Simulation summary

When interstitial O in a stack of monoclinic HfO2(010) between TiN(001) electrodes (2.3 Å inside the electrode from interface 1, 9.4×10¹³ per cm²) is calculated with DFT-HSE06 (remark: one site in one model; the defect moves or rebonds away from this site), the Bader charge of the O atom is -1.43 e.

When a neutral O atom on N's site in H-covered GaN(0001) (H on three top atoms in four, 1.05 nm² cell) is calculated with r2SCAN+rVV10 (remark: the polar slab has an unscreened field; the reference has a trapped carrier, so it depends on that one's depth), the Bader charge of the O atom (in the second atomic layer) is -1.34 e, the Bader charge of the O atom (in the fourth atomic layer) is -1.35 e and the Bader charge of the O atom (in the sixth atomic layer) is -1.35 e.